DFT results

## SiSn (No. 51), uniaxial strain ∥ [010]: -2%
DFT-LDA results
unit-cell parameter a: 4.151 angstrom
length of lattice vector b: 4.136 angstrom
c lattice constant: 6.031 angstrom
crystallographic density Dx: 4.707 g/cm³
nearest-neighbor distance averaged over all atoms: 2.488 angstrom
min. Si–1NN distance: 2.417 angstrom

## monoclinic WO3 (No. 14)
HSE06@PBE results
calculated VBM–CBM gap: 3.0 eV
observed: band gap = 2.6 eV (n-type)

## Al2YLaO6 (No. 121), -1.5% (001) biaxial strain, out-of-plane dimension fixed
DFT (PBEsol) results
electron effective mass m*: 0.63 m₀

## Ba2TiTaO6 (P4/mmm), +2.25% shear strain between [100] and [001]
DFT (PBE) results
wavenumber of the lowest-lying optical phonon at the Brillouin zone centre (negative if imaginary): 93.83 cm-1

## MgP2TiS6, 2D form
DFT (PBEsol) results
remark: not the ground state
magnetic moment: 0.2 μ_B/atom

## MoWS3Se (No. 156), +2.4% (0001) biaxial strain, out-of-plane dimension fixed
GFN1-xTB (tight binding) results
remark: doubtful: it relaxed to a cell whose proportions differ from the given one's by over 8%
electron effective mass m*: 0.88 m₀

## Zr3Se4Te2, 2D form
DFT-LDA results
remark: doubtful
electron work function: 5.5 eV

## InLiPI (No. 160), at 0.5 GPa
PBE+D3(BJ) results
remark: doubtful
reciprocal of the direction-averaged inverse hole effective mass: 0.391 m₀